## TiSe3 (titanium triselenide) (P2_1/m, #11)
rVV10 results
average volume per atom: 22.5 A^3/atom

## Ca3Zn2Ga (P4/mmm)
r2SCAN meta-GGA results
computed energy gap: 0.00 eV